Simulation summary

Calculations on the Mössbauer signal from 121Sb nuclei in RhIn6Sb2 in P-62m with r2SCAN+rVV10 yield an isomer shift against InSb (Sb) of -1.59 mm/s, a quadrupole coupling (Sb) of 3.31 mm/s, a field gradient Vzz (Sb) of -7.55 ×10²¹ V/m² and a field gradient's asymmetry (Sb) of 0.00.
Calculations on the 121Sb Mössbauer spectrum of Sc6Si2SbSe3 in C2/m with r2SCAN yield an isomer shift against InSb (Sb) of 1.37 mm/s, a quadrupole coupling (Sb) of 0.49 mm/s, a field gradient Vzz (Sb) of -1.13 ×10²¹ V/m² and a field gradient's asymmetry (Sb) of 0.32.
With r2SCAN+rVV10, we obtain for the Mössbauer signal from 121Sb nuclei in KTl3Sb2Se6 in C2/m an isomer shift against InSb (Sb) of -6.21 mm/s, a quadrupole coupling (Sb) of 5.11 mm/s, a field gradient Vzz (Sb) of -11.7 ×10²¹ V/m² and a field gradient's asymmetry (Sb) of 0.07.
Calculations on the Mössbauer signal from 121Sb nuclei in Au4BiSb in Amm2 with r2SCAN yield an isomer shift against InSb (Sb) of -1.99 mm/s, a quadrupole coupling (Sb) of -2.42 mm/s, a field gradient Vzz (Sb) of 5.51 ×10²¹ V/m² and a field gradient's asymmetry (Sb) of 0.63.